Q: What does HISS give for the point defect N_i in monoclinic Ga2O3 (μ_tot(q = +1) = 2 μB, μ_tot(q = 0) = 1 μB, q = +1 in a metastable atomic configuration) (remark: the host also self-traps holes; such values missed their lab check)?
A: The luminescence band width at 0 K for capture of a hole by the defect with charge 0 is 0.61 eV.

Task: estimate the TASK on r2SCAN geometries result for bulk GaN (P63mc) in which cadmium occupies 2.78% of the gallium positions (impurity density 1.2×10²¹ cm⁻³) (periodic neutral impurities, r2SCAN lattice of the undoped host, spin-orbit coupling neglected) (remark: not checked against measurements; its carriers are neither clearly free nor bound; the valence band edge is ill-defined).
Answer: calculated average minority-spin in-gap impurity band energy relative to the VBM 0.17 eV, calculated onset of the impurity band in the gap (minority spin, VBM set to zero) 0.08 eV, calculated energy above Ev of the top of the minority-spin impurity band in the band gap 0.31 eV, degree of filling of the minority-spin dopant band in the forbidden gap 19 %, Cd-projected weight of the in-gap impurity band (minority spin) 11 % and contribution from the neighbours of Cd to the impurity band in the band gap (minority spin) 41 %

Q: What does r2SCAN with HSE06 band edges give for the point defect Cr_i in wurtzite ZnO (space group P63mc) (chemical potentials referenced to the elemental phases) (remark: a lower state may be missing; an unsure finite-size correction; not checked against measurements)?
A: The defect formation energy E^f for a mid-gap Fermi level is -0.15 eV and the preferred defect charge q with the electron chemical potential at mid-gap is 3 e.

Q: What does r2SCAN give for diamond-structure Ge (Fd-3m) in which Al replaces 0.781% of the atoms (N_Al = 3.4×10²⁰ cm⁻³) (regularly spaced neutral dopants, constrained to the pristine r2SCAN cell, no SO coupling, CBM assigned to the L point) (remark: not checked against measurements)?
A: The shift of the valence band maximum on doping, referenced to the host atomic cores is 0.041 eV, the band-unfolding weight of the VBM state is 98 %, the Al share of the VB edge is 0.8 %, the ΔE_CBM (doped minus undoped, host cores aligned) is 0.030 eV, the unfolded spectral weight of the conduction band minimum is 98 % and the Al contribution to the conduction band minimum is 0.2 %.

Task: estimate the ωB97M-V//ωB97X-D3(BJ) result for the gas-phase dissociation ZnEt2(py) → ZnEt2 + pyridine (py: pyridine) (remark: not checked against measurements).
Answer: bond dissociation energy (BDE) at 0 K 0.42 eV

Task: estimate the transition-state theory on optB88-vdW//r2SCAN+rVV10 result for the reaction RuCp2 → C10H9Ru* + H* (by C-H scission, with the H going to the surface's N; RuCp2 = bis(cyclopentadienyl)ruthenium) at a full inhibitor layer of aniline (bound by aniline → C6H6N* + ½ H2; 4.5 per nm²), less one molecule per cell, on clean TiN(100) (cell footprint 1.78 nm², gas pressure set to 10 Pa) (remark: not checked against measurements; with estimated vibrations).
Answer: log10 of the rate constant from the adsorbed state in s⁻¹ at 250 °C -10.7

Task: estimate the ωB97M-V/SMD//B3LYP-D4 result for the aqueous-phase attack of H2O on the oxide of SiGe (modeled by the Ge(OH)2F-OSiH3 cluster) with rupture of the Ge–O bond (microsolvated by 3 additional waters, in pure water, associative channel) (remark: this method missed its lab check).
Answer: ΔG of the reactant complex vs. separated reactants (25 °C) 11.9 kJ mol⁻¹, G(TS1) − G(separated reactants) for Ge–O formation at 25 °C 18.0 kJ mol⁻¹, free energy of intermediate 1 (adduct) at 25 °C with respect to the separated reactants -3.0 kJ mol⁻¹, second-intermediate free energy referenced to the free reactants (adduct, 25 °C) 17.3 kJ mol⁻¹, relative Gibbs energy of intermediate 3 (adduct, 25 °C, separated reactants = 0) 16.1 kJ mol⁻¹ and free energy of the Ge–O bond-breaking transition state TS4 relative to the isolated reactants at 25 °C 25.0 kJ mol⁻¹

Q: What does optB88-vdW//rev-vdW-DF2 give for CH3NH2 adsorbed on Al/Rh-terminated RhAl(110) (remark: the same calculation in rev-vdW-DF2 missed its lab check)?
A: The energy of adsorption (negative = exothermic) is -1.11 eV and the ΔE_form with CH4, NH3 and H2 gases as the energy reference is -0.08 eV.

Q: What does harmonic transition-state theory on optB88-vdW//rev-vdW-DF2 give for the decomposition of adsorbed CH3C to adsorbed CH2C and adsorbed H on the silicon-terminated (10-11) face of hexagonal MoSi2 (remark: the same calculation in rev-vdW-DF2 missed its lab check on barriers)?
A: The log10 of the forward rate constant in s⁻¹ at 200 °C is 9.4, the log10 of the forward rate constant in s⁻¹ at 300 °C is 9.9, the log10 of the forward rate constant in s⁻¹ at 400 °C is 10.3 and the log10 of the reverse rate coefficient in s⁻¹ per surface site at 300 °C, for unit coverages of the reacting species is 8.0.

Task: estimate the CCSD(T)//ωB97X-D3(BJ) result for the gas-phase dissociative electron attachment e⁻ + CoCl2(C2H4) → CoCl(C2H4)⁻ + Cl (remark: not checked against measurements).
Answer: thermodynamic threshold (T = 0 K) 1.87 eV

Task: estimate the TASK on r2SCAN geometries result for Nb-doped β-Ga2O3 (C2/m, 8.33% of Ga sites substituted, 3.2×10²¹ cm⁻³) (neutral dopants periodically arranged on Cs sites with 6-fold oxygen coordination, undoped lattice constants from r2SCAN, SOC omitted) (remark: not checked against measurements; dopant states pin the Fermi level, so the carrier count is an estimate).
Answer: mean energy of the minority-spin Nb d level in the conduction band (above the valence band edge) 7.00 eV, bottom of the minority-spin Nb d level in the conduction band (above the valence band edge) 6.42 eV, top of the minority-spin Nb d level in the conduction band (above the valence band edge) 7.48 eV, occupation of the minority-spin Nb d state in the CB 0.0 % and share on Nb of the minority-spin Nb d level in the conduction band 66 %

Task: estimate the transition-state theory on r2SCAN+rVV10 result for the reaction Hf(NMe2)4 → C8H23HfN4* + H* (by C-H scission; Hf(NMe2)4 = tetrakis(dimethylamido)hafnium) at a full inhibitor layer of hexamethyldisilazane (bound by SiMe3(NHSiMe3) → Si2C6H18N* + ½ H2; 1.9 per nm²), less one molecule per cell, on Ru(0001) (clean surface) (cell footprint 1.57 nm², gas pressure set to 10 Pa) (remark: not checked against measurements; other bonds change too; with estimated vibrations).
Answer: log10 of the rate constant of the reverse reaction in s⁻¹ at 250 °C 4.3 and log10 of the reaction probability at 250 °C 0.0

Task: estimate the transition-state theory on optB88-vdW//r2SCAN+rVV10 result for Hf(NO3)4 adsorbed on amorphous HfO2 surface with an OH density of 6.7 nm⁻² (1.19 nm² of surface per supercell) (remark: not checked against measurements; a lower, reacted state exists; one patch of a glass that a learned potential made).
Answer: Arrhenius activation energy of molecular desorption at 250 °C 2.28 eV, decadic logarithm of the molecular desorption rate constant in s⁻¹ at 150 °C -6.6, decadic logarithm of the molecular desorption rate constant in s⁻¹ at 250 °C -1.3, decadic logarithm of the molecular desorption rate constant in s⁻¹ at 350 °C 2.2 and decadic logarithm of the molecular desorption rate constant in s⁻¹ at 450 °C 4.7

Q: What does PBE0-D3(BJ)//ωB97X-D3(BJ) give for the gas-phase dissociative ionization e⁻ + NiCl2(SMe2) → NiCl(SMe2) + Cl⁺ + 2 e⁻ (remark: not checked against measurements; the double hybrid and the other functionals disagree)?
A: The thermodynamic threshold (T = 0 K) is 16.22 eV.

Task: estimate the PBEsol result for PtIn2 (space group Fm-3m) (r2SCAN structure).
Answer: G/A (ballistic) across (001) 0.799 ×10¹⁵ S/m², G/A (ballistic) across (110) 0.766 ×10¹⁵ S/m² and G/A (ballistic) across (111) 0.805 ×10¹⁵ S/m²

Task: estimate the r2SCAN with semicore states result for a Ga atom (bonded to 4 O at 1.85 to 1.88 Å) (the higher in coupling of 2 such) in amorphous InGaZnO4 of low density (4.75 g/cm³) (defect-free, quenched sample 6) (remark: such values missed their lab check; a learned potential made the glass).
Answer: nuclear quadrupole coupling constant C_Q of ⁷¹Ga 21.4 MHz